Computed values

Q: What does CCSD(T)//ωB97X-D3(BJ) give for the gas-phase dissociative ionization e⁻ + Zr(OMe)3 → Zr(OMe)2⁺ + OCH3 + 2 e⁻ (remark: not checked against measurements)?
A: The thermochemical threshold energy at 0 K is 11.04 eV.

Q: What does harmonic transition-state theory on r2SCAN+rVV10//rev-vdW-DF2 give for the decomposition of surface-bound CH3C(CH)C(CH2)CH2 to surface-bound CH3C(C)C(CH2)CH2 and hydrogen adatom on Ru(10-15) (remark: the same calculation in rev-vdW-DF2 missed its lab check on barriers)?
A: The log10 of the forward rate constant in s⁻¹ (200 °C) is 13.0, the log10 of the forward rate constant in s⁻¹ (300 °C) is 13.1, the log10 of the forward rate constant in s⁻¹ (400 °C) is 13.1 and the log10 of the backward rate constant in s⁻¹ (300 °C, per site at unit coverages) is 5.2.

Q: What does r²SCAN give for an O₂Si-back-bonded Si dangling bond near the SiO2/Si(001) interface of model 2 (0.9 Å into the amorphous SiO2 from interface 1, total charge 0, reaction: Si-H → bare Si + H on a nearby anion) (remark: one path at one site in one model; a route with other bond changes is lower; the same calculation in HSE06 missed its lab check)?
A: The forward barrier is 3.53 eV and the reverse barrier is 0.92 eV.

Q: What does r2SCAN+rVV10 give for an a-HfO2 surface after ligand exchange of 1.7 OH/nm² by F, starting from 6.7 OH/nm² (1.20 nm² supercell) (remark: one patch of a glass that a learned potential made)?
A: The mean Bader charge before the modification (surface Hf bonded to 1 F of the added atoms) is 2.72 e, the mean Bader charge after the modification (surface Hf bonded to 1 F of the added atoms) is 2.75 e, the mean length of the intact back bonds to O before the modification (surface Hf bonded to 1 F of the added atoms) is 2.162 Å and the mean length of the intact back bonds to O after the modification (surface Hf bonded to 1 F of the added atoms) is 2.157 Å.

Task: estimate the PBEsol on HSE06 geometries result for a vacancy of N next to a vacancy of Si in Si2N2O (Cmc21) (charge +1, spin 1, about C1 symmetry, nucleus: Si with 2 O at 1.63 to 1.64 Å and 2 N at 1.72 to 1.93 Å, part of the defect, 3.31 Å from the atom with the most spin).
Answer: net spin on the atom (in its Voronoi cell) 0.017 electrons

Task: estimate the ωB97M-V without VV10//ωB97X-D3(BJ) result for gaseous ZnEtI (name: ethyliodozinc).
Answer: dipole moment 2.31 D

Q: What does r2SCAN+rVV10 give for monoclinic P21/c Hf0.5Zr0.5O2 with 3.12% anion-site N doping and 1.56% of O sites vacant for charge compensation (coherent with the (001) plane of the polar phase at 0% biaxial strain, in its own most stable orientation, one SQS supercell (Hf16Zr16O61N2))?
A: The effective coordination number of Hf is 6.6, the mean bond length of Hf is 2.124 Å, the effective coordination number of Zr is 6.7, the mean bond length of Zr is 2.141 Å, the effective coordination number of O is 3.4 and the mean bond length of O is 2.132 Å.

Task: estimate the transition-state theory on HSE06-D3(BJ)//r2SCAN+rVV10 result for the reaction Mo(NtBu)2(NMe2)* + H2 → MoH(NtBu)2* + HNMe2 on amorphous Si3N4 with 4.3 NH2 and 4.3 NH per nm², carrying the product of N-H* + Mo(NtBu)2(NMe2)2 → N-Mo(NtBu)2(NMe2)* + HNMe2 (supercell area 2.33 nm², p_gas = 10 Pa) (remark: not checked against measurements; its edge-sharing tetrahedra may be unusually reactive; one patch of a glass that a learned potential made; the adsorbed and transition states count from slightly different forms of the surface; the reference surface relaxed to a lower form; the slab has a lower form).
Answer: Arrhenius activation energy of the reaction from the adsorbed state (250 °C) 1.35 eV and log10 of the rate constant of the reaction from the adsorbed state in s⁻¹ (250 °C) -2.9

Q: What does LAK ΔSCF on r2SCAN geometries give for an O atom (neighbours Ga at 1.90 Å (which has 4 O), Ga at 2.06 Å (5 O), In at 2.32 Å (5 O), In at 2.32 Å (5 O); 2.76 Å from the defect) at an O vacancy holding one H (charge +1; as H on metal; the missing O was bonded to 3 In and 1 Zn; nearest metals Zn at 1.8 Å, In at 2.1 Å, In at 2.4 Å, In at 2.5 Å and Ga at 3.6 Å) in am-InGaZnO4 (remark: not checked against measurements; a learned potential made the glass; without the cell's charged background, about 0.2 eV higher per unit of positive charge)?
A: The core-level O 1s binding-energy shift (relative to its element's mean in the defect-free film) is 0.46 eV.

Task: estimate the r2SCAN-D4//ωB97X-D3(BJ) result for the gas-phase dissociative ionization e⁻ + SiEt(OMe)3 → SiEt(OMe)2 + OCH3⁺ (rearranged) + 2 e⁻ (remark: not checked against measurements).
Answer: thermochemical threshold energy at 0 K 12.32 eV

Task: estimate the transition-state theory on ωB97M-V//r2SCAN+rVV10 result for the reaction MoF6 → MoF5* + F* (with one of the surface's O pulled off it and onto the Mo in the product's settled form) on amorphous Ta2O5 with 4.7 OH per nm² (1.27 nm² cell, gas at 10 Pa) (remark: r2SCAN+rVV10 missed its lab check on sticking probabilities; includes a surface proton's move; one patch of a glass that a learned potential made; the product can fall back, so it assumes a further step that takes 1 s; the slab has a lower form; with estimated vibrations).
Answer: log10 of the net rate per site in s⁻¹, ignoring competing reactions (150 °C) 4.2, log10 of the net rate per site in s⁻¹, ignoring competing reactions (250 °C) 4.2, log10 of the net rate per site in s⁻¹, ignoring competing reactions (350 °C) 2.3 and log10 of the net rate per site in s⁻¹, ignoring competing reactions (450 °C) 0.1

Task: estimate the r2SCAN on r2SCAN+rVV10 geometries result for a surface C atom (bonded to H and 3 C; level with the surface's top heavy atom; one of 16 alike) of diamond(111), with one H on each top C atom.
Answer: Bader charge of C (ground state) -0.01 e and Bader charge of C (with the core hole, counting its charge) -1.06 e

Task: estimate the harmonic transition-state theory on RPBE//rev-vdW-DF2 result for the reaction cyclo[CH(SiCl)CHCHCHCH]* → (Cp)* + SiCl* on Co/Si-terminated CoSi2(110).
Answer: log10 of the forward rate constant in s⁻¹ (200 °C) 7.2, log10 of the forward rate constant in s⁻¹ (300 °C) 8.4, log10 of the forward rate constant in s⁻¹ (400 °C) 9.3 and log10 of the backward rate constant in s⁻¹ (300 °C, per site at unit coverages) 3.5

Task: estimate the RPBE//rev-vdW-DF2 result for the reaction WOF4* + H* → WOF3* + HF* on W(110) (remark: the saddle is only one stage's, and another may be higher; a lower path, on which other bonds change too, may exist; DFT didn't follow the whole path).
Answer: activation barrier from the separately adsorbed reactants 2.21 eV

Q: What does RPBE on rescaled r2SCAN geometries give for Ar migration by the interstitial mechanism in Al3Sc (Pm-3m) (at rest Ar takes a site of Al and pushes that atom out) (remark: not checked against measurements; the small cell strains the interstitial, raising its energy)?
A: The migration barrier for diffusion in three dimensions (without zero-point energy) is 1.91 eV and the migration barrier for diffusion in three dimensions (with zero-point energy from r2SCAN) is 1.92 eV.

Task: estimate the PW6B95-D3(BJ)//ωB97X-D3(BJ) result for the reactant complex of the gas-phase abstraction Ru(cymene)(chd) + OH → Ru(cyclo[C(C(CH3)2)CHCHC(CH3)CHCH])(chd) + H2O (doublet; chd: 1,3-cyclohexadiene, cymene: p-cymene) (remark: not checked against measurements).
Answer: enthalpy at 298 K relative to the separated reactants -134.2 kJ/mol

Task: estimate the LAK on r2SCAN geometries result for GaAs (F-43m) with Se replacing 3.12% of the As atoms (6.9×10²⁰ cm⁻³) (neutral dopants arranged periodically, fixed undoped r2SCAN cell, without spin-orbit interaction) (remark: the same calculation in HSE06 missed its lab check).
Answer: calculated change in the band gap (undoped host with as many electrons in jellium) -0.007 eV

Q: What does ωB97M-V/SMD//B3LYP-D4 with no outer waters give for aqueous [Ca(C2H3O2)(H2O)6]⁺ (dodecahedral, singlet, ligand bound by 2 carboxyl O; ligand, in any protonation state: acetate)?
A: The intrinsic atomic orbital charge on Ca is 1.74 e, the intrinsic atomic orbital charge on the acetate ligand is -0.92 e, the mean intrinsic atomic orbital charge per water ligand is 0.03 e and the intrinsic atomic orbital charge on the most positive H is 0.426 e.

Task: estimate the r²SCAN result for V8N (P42/mnm) (r2SCAN structure).
Answer: product ρλ of resistivity and mean free path (constant mean free path, along a) 13.4 ×10⁻¹⁶ Ω m², product ρλ of resistivity and mean free path (constant mean free path, along c) 5.99 ×10⁻¹⁶ Ω m² and product ρλ of resistivity and mean free path (constant mean free path, from the conductivity's mean over directions) 9.47 ×10⁻¹⁶ Ω m²

Task: estimate the PBE0-D3(BJ)//ωB97X-D3(BJ) result for the gas-phase dissociative electron attachment e⁻ + AlMe2(tBu) → AlMe2 + tBu⁻ (remark: not checked against measurements).
Answer: thermochemical threshold energy at 0 K 2.97 eV

Task: estimate the r2SCAN + T-matrix and Boltzmann transport result for Cu substituting for Ga in β-gallium oxide (C2/m, No. 12) (octahedral Ga site, neutral charge state with 2 unpaired electrons, defect concentration 1×10²⁰ cm⁻³) (remark: this method missed its lab check; leaves out scattering by the defect's spin or reorientation).
Answer: mean phonon-defect scattering rate from the force-constant change alone (1.5 THz) 0.28 ns⁻¹, mean phonon-defect scattering rate from the force-constant change alone (2 THz) 0.80 ns⁻¹, mean phonon-defect scattering rate from the force-constant change alone (3 THz) 2.9 ns⁻¹, mean phonon-defect scattering rate from the force-constant change alone (4 THz) 16 ns⁻¹ and mean phonon-defect scattering rate from the force-constant change alone (6 THz) 23 ns⁻¹

Q: What does r2SCAN with HSE06 band edges give for W at an interstitial site in A-type lanthanum oxide (remark: a lower state may be missing; a further charge may be stable)?
A: The highest stable charge is 6 e and the lowest stable charge is 0.00 e.

Task: estimate the RPBE//r2SCAN+rVV10 result for the etch step *NbF2 + *F → NbF3(g) (the Nb is an adatom, and takes F from the terrace) on Nb(110) with 3.3×10¹⁴ F/cm² on its terrace (1.23 nm² supercell) (remark: not checked against measurements; the open-shell product is less sure).
Answer: reaction energy (to the separated products) 2.86 eV and desorption energy of the gaseous product 2.39 eV

Task: estimate the r2SCAN+rVV10 result for a surface Rh atom (bonded to 9 Rh, and to C of the adsorbate; 0.1 Å above the adsorbate-free surface's top heavy atom; one of 5 alike) beside the adsorbed product of the step Ru(dmbd)(CO)3 → Ru(dmbd)(CO)2* + CO* (dmbd = 2,3-dimethylbutadiene) on bare Rh(111) (coverage 1.01 per nm²) (remark: the product may have lower forms).
Answer: shortest bond length Rh-Rh 2.62 Å, longest bond length Rh-Rh 2.73 Å and bond length Rh-C (to the adsorbate) 2.05 Å

Task: estimate the HSE06 result for monoclinic P21/c ZrO2 co-doped with La (3.12%) and Nb (3.12%) on the cation sublattice (no applied stress, one SQS realization with cell contents Zr30LaNbO64) (remark: not checked against measurements).
Answer: shortest edge of the pseudocubic cell 5.166 Å, middle edge of the pseudocubic cell 5.207 Å and longest edge of the pseudocubic cell 5.341 Å

Q: What does r²SCAN give for the coincidence interface of Cu(111) with O-terminated α-Al2O3(0001) (13:4 surface unit cells, twist angle 13.9°, in-plane strain in Al2O3 of -4.2% and -4.2%) (remark: an idealized interface; the partner is strained, as a thick film wouldn't be)?
A: The shortest Cu-Al distance across the interface is 2.83 Å and the shortest Cu-O distance across the interface is 1.97 Å.

Task: estimate the B3LYP-D4/C-PCM result for intermediate 2 of the Si(NH2)3-NHSiH3 + NH3 reaction (Si–N cleavage, aqueous, silicon nitride cluster model) (3 further explicit waters, etchant at 1 mol/L, associative path; at this point: adduct).
Answer: Si-N distance (bond to the leaving group) 1.940 Å

Task: estimate the r2SCAN + T-matrix and Boltzmann transport result for C substituting for Sn in rutile tin dioxide (charge state 0, off-center C resembling a vacancy-interstitial pair, defect density 1e20 cm⁻³, directional average) (remark: this method missed its lab check).
Answer: reduction of the lattice thermal conductivity at 300 K 49 % and added thermal resistivity at 300 K 21 m K/kW

Task: estimate the r2SCAN ΔSCF on r2SCAN+rVV10 geometries result for a W atom (in F4W; bonded to 4 F, and to Ru of the surface) of reacted WF6 (split into F4W (on Al and Ru) and 2 × F (on Al and Ru)) on bare RuAl(110) (coverage 1.00 per nm²) (remark: not checked against measurements; other products may be lower; less sure for a transition metal in a compound).
Answer: core-level W 4f7/2 binding-energy shift (relative to W bonded to 6 F in gaseous WF6, after adding the adsorbate-free surface's work function) -7.49 eV, initial-state part of the W 4f7/2 shift (relative to W bonded to 6 F in gaseous WF6, after adding the adsorbate-free surface's work function) -3.15 eV and final-state (screening) part of the W 4f7/2 shift (relative to W bonded to 6 F in gaseous WF6, after adding the adsorbate-free surface's work function) -4.34 eV

Task: estimate the r2SCAN on r2SCAN+rVV10 geometries result for the reaction P=O + NH3 → P(NH2)-OH of one molecule with one P=O bond in B/P co-doped amorphous silica (3 B and 2 P per 14 Si, Si28B6P4O75 supercell) (at one 1.45 Å bond picked for a low transition state, with the attacked P bonded to O at 1.45, O at 1.56, O at 1.57 and O at 1.58 Å, and the double bond's O to P at 1.45 Å, the 1st of 2 such) (remark: the same calculation in r2SCAN+rVV10 missed its lab check on reaction energies; the glass is a bond-switching model).
Answer: reaction energy (from the free gas and the empty glass, negative if favourable) 0.65 eV

Task: estimate the r²SCAN result for the recoil ejection of O from the surface of α-cristobalite SiO2(101) at a coverage of 4.9 F/nm² (kick 50° from the outward normal at a random open azimuth to the O atom, which has 2 O-Si bonds to the surface and lies 1.42 Å below the highest atom, 1.63 nm² cell at 0 K) (remark: on a coarse k-mesh that may miss the band edges).
Answer: calculated band gap of the slab (before the kick) 7.09 eV

Q: What does r²SCAN give for an ordered alloy with Sc on 1 of 2 Al sites in AlN (P63mc) (wurtzite structure, neutral AlScN2 cell of symmetry P3m1, Sc fills whole (0001) planes, in tension along [0001], other stresses relaxed)?
A: The distance between the Sc-N neighbours that the load stretches most (at 12.5% tensile strain) is 2.327 Å, the distance between the Sc-N neighbours that the load stretches most (at 15% tensile strain) is 2.397 Å, the distance between the Sc-N neighbours that the load stretches most (at 17.5% tensile strain) is 2.487 Å, the distance between the Sc-N neighbours that the load stretches most (at 20% tensile strain) is 2.607 Å and the distance between the Sc-N neighbours that the load stretches most (at 22.5% tensile strain) is 2.735 Å.